BAsO3 in R3 / G0W0@r2SCAN (with r2SCAN's spin-orbit coupling added) / calculated E_g^dir (G0W0+SOC): 7.47 eV / smallest vertical gap minus band gap by single-shot GW including spin-orbit effects: 0.73 eV
CsAg in Fm-3m, cubic / r2SCAN+rVV10 / magnetic moment: 0.00 μB per atom
SrCo7F16 in Fm-3m / r2SCAN+U / G-modulus: 36 GPa / elastic modulus: 99 GPa
Rh2Bi(10-11) surface in P63/mmc, hexagonal / r2SCAN+rVV10 / surface energy: 1.49 J m-2